According to DFT-r2SCAN, a neutral N vacancy defect (site 1 of 2) in monoclinic TiZrN2O in Cc, #9 (30-atom supercell, elemental reference states) (remark: doubtful: it includes the strain energy of another functional's geometry) has a formation energy E_f of 3.72 eV.
According to DFT-PBE, orthorhombic BiPdCs2As in Amm2, #38 has a lattice parameter a of 6.824 Å, a cell length b of 7.552 Å, a cell length c of 15.41 Å, a ρ of 5.488 g/cm³, an average nearest-neighbour interatomic distance of 3.020 Å and a mean separation ⟨d⟩ between cesium and its 2 closest neighbors of 3.676 Å.
According to DFT (LDA), a neutral H interstitial defect in tetragonal TiZrHf2O8 in I-4, #82 (24-atom simulation cell) (remark: doubtful) has a M_tot per cell of 0.279 Bohr magnetons and a largest atomic spin magnetic moment of 0.461 Bohr magnetons.
According to DFT-PBEsol, rhombohedral Cu3InO2(0001) surface in R-3m, #166 (9.7 Å slab) has a workfunction of 4.57 eV.
At the PBE+D3(BJ) level, a freestanding sheet of monoclinic WTeSe in C2/m, #12 (1-layer slab) shows a cleavage energy of 0.58 J/m2.
Measurements on FeSO4 (Cmcm) find a formation enthalpy of -928.85 kJ/mol (298 K). According to revTPSS, alpha-iron(II) sulfate (remark: doubtful: it includes the strain energy of another functional's geometry) has an enthalpy of formation of -1.19 eV/atom.
When TiO2 (rutile, P42/mnm) is measured, the mean surface energy is 2.2 J/m² (anhydrous surface). According to DFT-PBEsol, rutile titanium dioxide(001) surface (7.4 Å slab) has a specific surface energy of 1.78 J/m2.
According to r²SCAN+D3(BJ), a freestanding sheet of monoclinic iridium(III) bromide in C2/m, #12 (2-layer) has a cleavage energy of 0.25 J/m2.
According to PBE+D3(BJ), a freestanding sheet of orthorhombic Sb2S2BrI in Pmn21, #31 (2-layer) has a computed bandgap of 1.66 eV.
At the DFT-PBE level, orthorhombic GaIn2As3(100) surface in Imm2, #44 (8.5 Å slab) shows a computed bandgap of 0.86 eV.
In the lab, IrSi (Pnma) shows a formation enthalpy of -128 kJ/mol, or -0.661 eV/atom (298 K). At the DFT-r2SCAN level, MnP-type iridium monosilicide in Pnma, #62 (remark: doubtful: it includes the strain energy of another functional's geometry) shows an enthalpy of formation of -0.73 eV/atom.
According to DFT-r2SCAN, the (11-20) surface of PdTeSe in P3m1 (5.9 Å film) has a specific surface energy of 0.64 J/m2.
At the PBE+D3(BJ) level, a neutral Se-on-S antisite in trigonal ZrHfSSe3 in P3m1, #156 (in-plane strain: +0.75% biaxial, plane: (0001), cell size: 24 atoms, μi = μi(pure element)) shows a formation energy E_f of 0.49 eV.
At the RPBE level, the (100) surface of NaAlGe in P4/nmm (6.3 Å film) shows a mean density of states in a window of roughly ±0.2 eV centred on EF of 0.307 states/eV per atom.
At the PBEsol+D3 level, KLiBi2O6 in R32 (remark: doubtful: the cell and its end members may not have kept one structure) shows a ΔE_mix vs. R-3c LiBiO3 and R-3c KBiO3 of 67.69 meV atom⁻¹.
At the PBE+D3(BJ) level, a sheet of 1T-TiSe2 in P-3m1 (1 layer) shows a cleavage energy of 0.57 J/m2.